Simulation summary

Q: What does DFT (r2SCAN) give for NbTcN in P4/mmm?
A: The net magnetization is 0.00 μ_B/atom.

Q: What does DFT (r2SCAN) give for Ag4CdSn in Amm2?
A: The net magnetization is 0.00 μ_B/atom.

Q: What does r2SCANh give for KHI2 in Immm?
A: The net magnetization is 0.00 μ_B/atom.

Task: estimate the r2SCAN+rVV10 result for Ir2Te5 in Pbcn.
Answer: net magnetization 0.00 μ_B/atom